Simulation summary

tetragonal TaVPt<sub>2</sub> in P4/mmm, #123 was studied in DFT (PBEsol), where its E<sub>form</sub> equals -0.60 eV per atom.
monoclinic Pb<sub>4</sub>Zn<sub>2</sub>Se<sub>3</sub>Te<sub>3</sub> in C2/m, #12 was studied in DFT-LDA (remark: doubtful: it includes the strain energy of another functional's geometry), where its E<sub>form</sub> equals -0.31 eV per atom.
monoclinic Mg<sub>3</sub>ZnS<sub>3</sub>Te in Pm, #6 was studied in PBEsol+D3(BJ), where its calculated band gap E<sub>g</sub> equals 2.12 eV.
Within SevenNet-l3i5 (machine-learned potential), rhombohedral Pb<sub>7</sub>S<sub>5</sub>Se<sub>2</sub> in R-3m, #166 is found to have a stiffness matrix element C44 of 35.37 GPa, a Poisson's ratio (Hill) of 0.296, a polycrystalline P-wave velocity of 3.312 km/s, a polycrystalline shear wave velocity of 1.781 km/s and an elastic-constant Debye temperature T<sub>D</sub> of 195.1 K.
trigonal ScY<sub>6</sub>GaN<sub>8</sub> in P3m1, #156 was studied in SOGGA11-X, where its calculated min. direct gap equals 3.790 eV and its median photon energy hν for optical transitions equals 8.814 eV.
Within PET-OMat-S (machine-learned potential), PtCo2Ni2Al5 in R3m (remark: without LO-TO splitting) is found to have a highest optical phonon frequency at Γ of 338 cm-1.
monoclinic Ta<sub>6</sub>O in C2/m, #12 was studied in HSE06 hybrid DFT, where its density of states within about 0.4 eV of the Fermi energy equals 0.411 states/eV per atom.
Within r²SCAN+D3(BJ), monoclinic Sb<sub>4</sub>S<sub>2</sub>Se<sub>3</sub>Te in Pm, #6 (in the In<sub>4</sub>S<sub>2</sub>Se<sub>3</sub>Te lattice) is found to have an energy at which optical absorption first reaches 10 per micrometre of 1.229 eV, a R(589 nm) of 56.71 %, a refractive index at 589 nm of 5.319, an optical extinction coefficient at a wavelength of 589 nm of 3.037, a refractive index at 193 nm of 0.972 and an optical extinction coefficient at a wavelength of 193 nm of 1.827.
Within BEEF-vdW, orthorhombic Ti<sub>5</sub>NbIr<sub>6</sub> in Immm, #71 (in the Ti<sub>5</sub>NbCo<sub>6</sub> lattice) is found to have a density of states within about 0.4 eV of the Fermi energy of 0.572 states/eV per atom.
trigonal La<sub>2</sub>SiBr<sub>2</sub> in P-3m1, #164 was studied in rev-vdW-DF2, where its Hill-averaged shear modulus G<sub>H</sub> equals 14.50 GPa, its aggregate Young's modulus Y (VRH) equals 36.65 GPa, its stiffness matrix element C11 equals 63.72 GPa, its stiffness matrix element C12 equals 21.81 GPa and its stiffness matrix element C13 equals 15.16 GPa.
triclinic Na<sub>3</sub>BrI<sub>2</sub> in P1, #1 (ordered P1 structure with 50% unlike-atom pairs) was studied in PBEsol+D3(BJ), where its electron effective mass equals 0.37 m₀.
orthorhombic W<sub>2</sub>Ru<sub>5</sub>Al in Amm2, #38 (in the W<sub>2</sub>Ru<sub>5</sub>Co lattice) was studied in DFT (PBEsol), where its elastic-constant Debye temperature T<sub>D</sub> equals 403.4 K.
Within HSE06 hybrid DFT, rock-salt InAs in Fm-3m (remark: doubtful) is found to have a stiffness matrix element C11 of 148.9 GPa.
Within r2SCAN meta-GGA, rhombohedral Mg<sub>3</sub>Y<sub>4</sub>Sn in R-3m, #166 is found to have a mean atomic volume of 26.9 A^3/atom.
cubic Y<sub>2</sub>Zr<sub>2</sub>S<sub>7</sub> in Fd-3m, #227 was studied in DFT (PBEsol), where its Poisson's ratio (Hill) equals 0.353, its polycrystalline P-wave velocity equals 5.545 km/s, its polycrystalline shear wave velocity equals 2.641 km/s and its elastic-constant Debye temperature T<sub>D</sub> equals 312.0 K.
Within WC, trigonal ScInPo<sub>2</sub> in P-3m1, #164 is found to have a density of states within about 0.2 eV of the Fermi energy of 0.180 states/eV per atom, an average v<sub>F</sub> of 5.072 10⁵ m/s, a Hill-averaged shear modulus G<sub>H</sub> of 17.16 GPa, an aggregate Young's modulus Y (VRH) of 44.34 GPa, a stiffness matrix element C11 of 52.23 GPa and a stiffness matrix element C12 of 23.32 GPa.
Within r2SCAN meta-GGA, trigonal HfMo<sub>3</sub>V<sub>2</sub>N<sub>6</sub> in P3m1, #156 is found to have a density of states within about 0.4 eV of the Fermi energy of 0.435 states/eV per atom.
Within r2SCAN meta-GGA, RuNiAl in P3m1 (remark: doubtful) is found to have a stiffness matrix element C44 of 86.60 GPa, a Poisson's ratio (Hill) of 0.276, a polycrystalline P-wave velocity of 6.381 km/s, a polycrystalline shear wave velocity of 3.549 km/s and an elastic-constant Debye temperature T<sub>D</sub> of 499.8 K.
Within DFT (PBEsol), trigonal SrCuTeO<sub>6</sub> in P-31m, #162 is found to have a mean atomic volume of 14.0 A^3/atom.
tetragonal LiCuBi<sub>2</sub>O<sub>2</sub>S<sub>2</sub> in P-4m2, #115 was studied in r²SCAN+D3(BJ), where its E<sub>form</sub> equals -1.09 eV per atom.
trigonal Ti<sub>3</sub>Mn<sub>8</sub>Al in P3m1, #156 was studied in r2SCAN meta-GGA, where its mean atomic volume equals 12.2 A^3/atom.
Within mBEEF, rhombohedral VPt<sub>2</sub>S<sub>6</sub> in R-3, #148 (ferromagnetic (0001) planes stacked antiferromagnetically) (remark: doubtful: it includes the strain energy of another functional's geometry) is found to have an energy relative to the solution obtained from ferromagnetic initial spins of 14.82 meV per V atom.
hexagonal Sc<sub>2</sub>TiO in P6<sub>3</sub>/mmc, #194 was studied in HSE06 hybrid DFT, where its density of states within about 0.2 eV of the Fermi energy equals 0.549 states/eV per atom.
tetragonal Cs<sub>2</sub>NbBr<sub>2</sub>I<sub>4</sub> in I4/mmm, #139 was studied in PBEsol+DMFT, where its largest persistent d-electron local moment in the paramagnet equals 0.984 μ_B and its highest instantaneous on-site magnetic moment of the d electrons equals 1.720 μ_B.